First-principles data

Compound	Symmetry	System	experiment	Method	Result
AsMoP	Cmc21, orthorhombic	(001) in-plane biaxial strain of -2.25%	-	HSE06 hybrid DFT	volume 15.0 Å³ per atom
MgO	F-43m	-	MgO (Fm-3m): band gap 7.7 eV (direct, optical)	LAK	calculated smallest direct gap 4.505 eV